formula, space group, case, theory, remark, result
low quartz (silica), -, "pair made of F incorporated on the O sublattice and S incorporated on the O sublattice, charge 0, spin 1/2, about C1 symmetry, nucleus: O with 2 Si at 1.61 to 1.62 Å, 1.62 Å from the atom with the most spin", r²SCAN on HSE06 geometries, this charge is never the stable one; in a test radical the isotropic part was over 25% off the all-electron value, isotropic ¹⁷O hyperfine coupling a -69.9 MHz; axial ¹⁷O hyperfine coupling b (A∥ = a + 2b) -10.9 MHz
IGZO (InGaZnO4), P2/m, "Ir incorporated on the Ga sublattice, Ga and Zn ordered in rows, charge 0, spin 1, about Cs symmetry, nucleus: O with 2 Zn at 1.96 Å, 1 Ga at 2.04 Å and 1 Ir at 2.10 Å, 2.1 Å from the atom with the most spin", PBEsol on HSE06 geometries, -, isotropic ¹⁷O hyperfine coupling a -45.2 MHz; axial ¹⁷O hyperfine coupling b (A∥ = a + 2b) -7.78 MHz; quadrupole coupling eQVzz/h of ¹⁷O -2.58 MHz; net spin on the atom (in its Voronoi cell) 0.221 electrons
rutile SnO2, P42/mnm, "Mo on Sn's site, charge +1, spin 1/2, about D2h symmetry, nucleus: O with 3 Sn at 2.05 to 2.08 Å, 3.8 Å from the atom with the most spin, mean of 4 alike", HSE06, -, isotropic ¹⁷O hyperfine coupling a -6.32 MHz; axial ¹⁷O hyperfine coupling b (A∥ = a + 2b) -1.10 MHz; quadrupole coupling eQVzz/h of ¹⁷O 6.71 MHz; field-gradient asymmetry η 0.14; net spin on the atom (in its Voronoi cell) 0.006 electrons; net s spin on the atom (in its PAW sphere) 0.001 electrons
zircon-type hafnium silicate, -, "Mn incorporated on the Hf sublattice, charge +2, spin 5/2, about Cs symmetry, nucleus: O with 1 Si at 1.64 Å and 1 Hf at 2.15 Å, 2.83 Å from the atom with the most spin, mean of 2 alike", r²SCAN on HSE06 geometries, in a test radical the isotropic part was over 25% off the all-electron value, isotropic ¹⁷O hyperfine coupling a -17.9 MHz; axial ¹⁷O hyperfine coupling b (A∥ = a + 2b) -18.7 MHz
zinc oxide (ZnO), -, "pair made of S incorporated on the O sublattice and a vacant Zn site, charge +1, spin 1/2, about C1 symmetry, nucleus: O with 4 Zn at 1.93 to 2.01 Å, 3.7 Å from the atom with the most spin", PBEsol on HSE06 geometries, -, isotropic ¹⁷O hyperfine coupling a -6.64 MHz; axial ¹⁷O hyperfine coupling b (A∥ = a + 2b) -4.27 MHz; quadrupole coupling eQVzz/h of ¹⁷O -0.88 MHz; net spin on the atom (in its Voronoi cell) 0.027 electrons
monoclinic HfO2, P21/c, "La on Hf's site next to Nb on Hf's site, charge +2, spin 1, about C1 symmetry, nucleus: O with 3 Hf at 2.13 to 2.29 Å and 1 O at 2.36 Å, with the most spin", DD-PBE0 on HSE06 geometries, -, isotropic ¹⁷O hyperfine coupling a -21.1 MHz; axial ¹⁷O hyperfine coupling b (A∥ = a + 2b) -59.2 MHz; quadrupole coupling eQVzz/h of ¹⁷O -13.8 MHz; net spin on the atom (in its Voronoi cell) 0.790 electrons
magnesium oxide (MgO), -, "pair made of Li incorporated on the Mg sublattice and N incorporated on the O sublattice, charge -1, spin 1/2, about C4v symmetry, nucleus: O with 5 Mg at 2.04 to 2.08 Å and 1 Li at 2.17 Å, 3.03 Å from the atom with the most spin, mean of 4 alike", PBEsol on HSE06 geometries, -, isotropic ¹⁷O hyperfine coupling a -3.38 MHz; axial ¹⁷O hyperfine coupling b (A∥ = a + 2b) -3.94 MHz; quadrupole coupling eQVzz/h of ¹⁷O 0.41 MHz; net spin on the atom (in its Voronoi cell) 0.023 electrons
HZO (HfZrO4), Pc, "pair made of Ga incorporated on the Hf sublattice and a vacant O site, polar orthorhombic phase, Hf and Zr in alternate (001) planes, charge +2, spin 1/2, on the O site with 2 Hf and 1 Zr at a mean 2.11 Å, about C1 symmetry, nucleus: O with 2 Zr at 2.13 to 2.45 Å and 2 Hf at 2.18 to 2.25 Å, 2.79 Å from the atom with the most spin", HSE06, -, isotropic ¹⁷O hyperfine coupling a -6.23 MHz; axial ¹⁷O hyperfine coupling b (A∥ = a + 2b) -5.46 MHz; quadrupole coupling eQVzz/h of ¹⁷O -1.68 MHz; field-gradient asymmetry η 0.77; net spin on the atom (in its Voronoi cell) 0.028 electrons; net s spin on the atom (in its PAW sphere) 0.001 electrons